Calculated properties

Formula; Symmetry; Case; Functional; Result
TiMnRuSn; F-43m; (110) surface, 8.7 Å film; LDA; "density of states N(E) averaged over approximately E_F ± 0.2 eV 0.726 states/eV per atom; spin polarisation near the Fermi level -43.29 %; max. atomic spin moment m_s 3.058 μ_B"
Ca2MgPd2; Immm; (100) slab, 6.5 Å film; vdW-DF-cx; density of states N(E) averaged over approximately E_F ± 0.2 eV 0.475 states/eV per atom
CoPt2Pd2; I4/mmm; (110) slab, 7.6 Å film; HSE06; "density of states N(E) averaged over approximately E_F ± 0.2 eV 0.447 states/eV per atom; spin polarisation near the Fermi level -26.35 %; max. atomic spin moment m_s 2.565 μ_B"
CoAu3Cu2Sn6; C2/m; (100) slab, 6.5 Å film; PBEsol; density of states N(E) averaged over approximately E_F ± 0.2 eV 0.560 states/eV per atom
Ti2Ta; -; (10-11) surface slab, about 9 Å thick, with Hf for the outermost Ti; r2SCAN; density of states N(E) averaged over approximately E_F ± 0.2 eV 1.331 states/eV per atom
Ir5RhAl6; Cmmm; (010) slab, 12.7 Å film; BLYP; density of states N(E) averaged over approximately E_F ± 0.2 eV 0.322 states/eV per atom
Ta8Pt; Fmmm; (001) slab, 20.5 Å film; r2SCAN; density of states N(E) averaged over approximately E_F ± 0.2 eV 0.905 states/eV per atom
Mg2YAg; F-43m; (110) slab, 9.9 Å film; r2SCAN+D3(BJ)+SOC; density of states N(E) averaged over approximately E_F ± 0.2 eV 0.682 states/eV per atom